Simulation summary

[HSEsol] CsAuH3 in I4/mmm, (100) surface, 9.3 Å film: ionisation energy = 6.0 eV
[SevenNet-0 (machine-learned potential)] Zn₃Au₅PdMg₃ in No. 44 (remark: doubtful: it relaxed to a cell whose proportions differ from the given one's by over 8%): enthalpy of formation = -0.5 eV atom⁻¹
[PBEsol] Bi₃Ba₅ in No. 193, Ba-site Cs (CsBa) (14-fold site), substitution level 1/20: DOS near E_F (about ±0.4 eV) = 0.478 states/eV per atom
[r²SCAN+rVV10] CrSeI in No. 11, 2D sheet, number of layers: 1: energy of cleavage = 0.2 J/m2
[HSE12s] Zr2NbAg, (110) film, about 7 Å thick, with Au for the outermost Ag: vacuum work function = 4.2 eV
[BEEF-vdW] Sb₄Te₃ in No. 166, (11-20) surface, d_slab = 10.8 Å: vacuum work function = 4.8 eV
[DD-RSH-CAM] LiNbO3-type TiMgO₃ in No. 161, O-site H (HO), substitution level 1/24 (remark: doubtful): computed widest DOS gap near the Fermi level E_F = 3.879 eV; vs experiment: undoped TiMgO3 (R-3): band gap = 3.7 eV (298 K)
[r²SCAN] Pd₃Ti₅ in No. 123: a-axis length = 2.923 Å, c-axis lattice parameter = 14.83 Å
[PBEsol] Ti4Fe5Al in P4/mmm: DOS near E_F (about ±0.4 eV) = 0.639 states/eV per atom
[r²SCAN+rVV10] Mo₂WV₂ in No. 166, (10-11) surface, d_slab = 10.8 Å: surface energy σ = 3.8 J/m2
[HSE12s] bcc Cr, (311) surface, d_slab = 5.5 Å: computed E_g = 0.0 eV; vs experiment: bulk Cr (bcc, Im-3m): band gap = 0 eV (a metal, no gap)
[vdW-DF3-opt2] BiAlO₄ in No. 65: computed E_g = 0.0 eV
[HSE06] Pd₂RbCs₃H₄ in No. 38: mean atomic volume = 27 Å^3/atom
[PBEsol+DMFT] GaFeV₃Se₈ in No. 160, neutral Fe antisite on the vanadium site (Fe_{V}), 26-atom host supercell (remark: doubtful: the cells may differ in a second way, such as a distortion that only some of them made, so their differences needn't come from the stated change): largest long-lived d-shell local moment in the paramagnetic state = 1.950 μB, largest equal-time local magnetic moment of any d shell = 2.451 μB
[r²SCAN] Co₂Ir₃NiW₂ in No. 6 (remark: doubtful: the cells may be in different spin or electronic states, so their differences needn't come from the stated change): DOS near E_F (about ±0.4 eV) = 0.740 states/eV per atom, mixing energy relative to WIr₂Co and WNi₂Co in the Ama2 structure = 40.35 meV per atom
[r²SCAN] MgLiH₃ in No. 148, (11-20) surface, d_slab = 7.4 Å: EA = 1.7 eV
[r²SCAN] ordered Ta₀.₁₈₇₅Nb₀.₈₁₂₅ in No. 38, neutral missing Nb atom (VNb) (site 2 of 7), 32-atom host supercell: DOS near E_F (about ±0.4 eV) = 1.228 states/eV per atom
[r²SCAN] Cu₇CaO₁₂ in No. 204, neutral missing Cu atom (VCu) (6-fold site), relative to the pure elements, supercell of 40 atoms: E_f = 4.6 eV
[LDA] cubic MgO₂, Mg-site As (AsMg), substitution level 1/16: total spin magnetic moment of the cell = 1 μB
[PBEsol+DMFT] Fe₅Mn₃ in No. 166, Fe-site Cu (CuFe) (site 3 of 3), x_Cu = 20%: largest long-lived d-shell local moment in the paramagnetic state = 1.083 μB, largest equal-time local magnetic moment of any d shell = 2.109 μB
[B3PW91] GaLiI₄ in No. 82: computed widest DOS gap near the Fermi level E_F = 4.064 eV, computed HOMO-LUMO energy gap ΔE_HL = 4.064 eV
[PET-MAD-S 1.6 (machine-learned potential)] Rh₂HfLa in No. 123, (110) surface, d_slab = 4.6 Å: surface energy σ = 1.2 J/m2
[HSE06] La3Pd2NiSn3 in P-62m: DOS near E_F (about ±0.2 eV) = 0.220 states/eV per atom
[PET-OMAD-S (machine-learned potential)] In₃YMg₂ in No. 65: mean atomic volume = 23 Å^3/atom
[PBEsol] AlIrRuZr in No. 216, (110) surface, d_slab = 8.8 Å: vacuum work function = 4.4 eV
[GAM] GaZr₃Hf₃Sb₂ in No. 189: DOS near E_F (about ±0.2 eV) = 0.374 states/eV per atom
[BEEF-vdW] PdNi2Zn3, (110) film, about 8 Å thick, with Pt for the outermost Ni: computed E_g = 0.0 eV
[HSE06+D3] AlBrI₂ in No. 8: computed widest DOS gap near the Fermi level E_F = 3.333 eV, computed HOMO-LUMO energy gap ΔE_HL = 3.333 eV
[PBEsol] Ni2CuAl4 in R3m, (11-20) surface, 4.1 Å film: vacuum work function = 4.4 eV
[HSE06+D3(BJ)] sulphotsumoite (Bi₃Te₂S), Bi-site Cd (CdBi) (next to 6 Te), x_Cd = 16.7%: computed widest DOS gap near the Fermi level E_F = 0.250 eV, computed HOMO-LUMO energy gap ΔE_HL = 0.000 eV
[HLE17] Al₃Ti in No. 139, Al-site Au (AuAl) (site 5 of 5), x_Au = 4.17%: DOS near E_F (about ±0.4 eV) = 0.487 states/eV per atom
[r²SCAN] CaSr₆Ba₂ in No. 12, (100) surface, d_slab = 6.2 Å: surface energy σ = 0.4 J/m2